α-cristobalite SiO2(101) with 4.9 single silanols per nm², band of the Si-O stretch of OH bonded to Si (mixed with the bend of OH bonded to Si; motion of the slab's own bonds; 5 modes per cell) at the reacting site before the step O-H* + Si(nPr)Cl3 → O-Si(nPr)Cl2* + HCl, 1.6 nm² cell by rev-vdW-DF2 (remark: such values missed their lab check in r2SCAN+rVV10) => harmonic wavenumber (intensity-weighted mean) 894 cm-1